With DFT (PBEsol), we obtain for AgZnAlTe₃ [Cm, no. 8] a min. optical phonon freq. at Γ (imag. as negative) of 33.87 cm-1.
Calculations on ordered ZnS₀.₄Se₀.₂Te₀.₄ [R3m, no. 160] ([11̄00] axis strained uniaxially by +0.5%) with HSE06 hybrid DFT yield a min. optical phonon freq. at Γ (imag. as negative) of 34.96 cm-1.
Calculations on WMo₂Mn [F4̄3m, no. 216] with vdW-DF3-opt2 yield a min. optical phonon freq. at Γ (imag. as negative) of 131.0 cm-1.
With r2SCAN meta-GGA, we obtain for Ga₆N₂P₃As [P3m1, no. 156] (+3% biaxial strain in (0001), no Poisson relaxation) a min. optical phonon freq. at Γ (imag. as negative) of 47.89 cm-1.
With vdW-DF3-opt2, we obtain for GeP2 [Pa-3] (at 16 GPa) a min. optical phonon freq. at Γ (imag. as negative) of 90.85 cm-1.
With DFT (PBEsol), we obtain for ordered Sn₀.₅Si₀.₅O₂ [Cmmm, no. 65] ([001]–[010] shear strain: +3%) a min. optical phonon freq. at Γ (imag. as negative) of 135.1 cm-1, a κ_l,avg (300 K) of 27.31 W m⁻¹ K⁻¹ and an isotopically pure lattice thermal conductivity κ_pure at 300 K, averaged over x, y and z of 28.39 W m⁻¹ K⁻¹.
Calculations on Hg₃SSe₂ [C2/c, no. 15] with r2SCAN meta-GGA yield a min. optical phonon freq. at Γ (imag. as negative) of 20.08 cm-1.
With HISS, we obtain for full-Heusler MnCo₂Al (remark: doubtful) a min. optical phonon freq. at Γ (imag. as negative) of 185.9 cm-1.
With DFT (PBEsol), we obtain for WMoSi2 [Imm2] a min. optical phonon freq. at Γ (imag. as negative) of 99.95 cm-1, an EPC constant λ of 0.220 and an electronic MFP λ_e (T = 300 K) of 11.58 nm.
With r2SCAN meta-GGA, we obtain for Lu₂ZrIn [P4/mmm, no. 123] a min. optical phonon freq. at Γ (imag. as negative) of 81.43 cm-1.
Calculations on ZrAu₂Al [P6₃/mmc, no. 194] with PET-OMat-S (machine-learned potential) yield a min. optical phonon freq. at Γ (imag. as negative) of 55.27 cm-1.
Calculations on MnSb₂ (manganese diantimonide) [I4/mcm, no. 140] with MACE-MPA-0 (machine-learned potential) yield a min. optical phonon freq. at Γ (imag. as negative) of 59.71 cm-1.
With r²SCAN+D3(BJ), we obtain for VSSe [P3m1] a min. optical phonon freq. at Γ (imag. as negative) of 18.00 cm-1.
Calculations on Y₃As₂Bi [P3̄m1, no. 164] (biaxial ε_∥ = +1.6%, (0001) plane) with PET-OMat-S (machine-learned potential) yield a min. optical phonon freq. at Γ (imag. as negative) of 76.92 cm-1.
With r2SCAN meta-GGA, we obtain for Ba₂OTe [P4/nmm, no. 129] a min. optical phonon freq. at Γ (imag. as negative) of 36.55 cm-1, a κ_l,avg (300 K) of 2.691 W m⁻¹ K⁻¹, a 300 K lattice thermal conductivity (LTC) transverse to the c axis of 3.276 W m⁻¹ K⁻¹, a κ_ph ∥ c at 300 K of 1.521 W m⁻¹ K⁻¹ and an isotopically pure lattice thermal conductivity κ_pure at 300 K, averaged over x, y and z of 2.717 W m⁻¹ K⁻¹.
With PBEsol+D3(BJ), we obtain for TeO₃ (tellurium trioxide) [R3̄c, no. 167] a min. optical phonon freq. at Γ (imag. as negative) of 199.4 cm-1, a ⟨ε_∞⟩ of 5.222 and a directionally averaged long-wavelength refractive index of 2.285.
With HSE06 hybrid DFT, we obtain for ordered Si₀.₅Ge₀.₅ [P6₃mc, no. 186] a min. optical phonon freq. at Γ (imag. as negative) of 68.07 cm-1.
Calculations on Ra₂YMoO₆ [Fm3̄m, no. 225] with r2SCAN meta-GGA yield a min. optical phonon freq. at Γ (imag. as negative) of 88.58 cm-1.
Calculations on VMoN [P4/nmm, no. 129] with HISS yield a min. optical phonon freq. at Γ (imag. as negative) of 112.1 cm-1.
With DFT-LDA, we obtain for KGaSi [P6₃/mmc, no. 194] a min. optical phonon freq. at Γ (imag. as negative) of 52.48 cm-1.
Calculations on LaRhSi3 [I4mm] with HSE06 hybrid DFT yield a min. optical phonon freq. at Γ (imag. as negative) of 133.9 cm-1.
With PET-MAD-S 1.6 (machine-learned potential), we obtain for AuCuIn₄ [P4/mmm, no. 123] a min. optical phonon freq. at Γ (imag. as negative) of 57.96 cm-1.
With r2SCAN meta-GGA, we obtain for Na₂TlCl₃ [Immm, no. 71] a min. optical phonon freq. at Γ (imag. as negative) of 12.57 cm-1, a ⟨ε_∞⟩ of 3.049 and a directionally averaged long-wavelength refractive index of 1.746.
Calculations on CsNbCl6 [R-3] with r2SCAN meta-GGA yield a min. optical phonon freq. at Γ (imag. as negative) of 43.06 cm-1.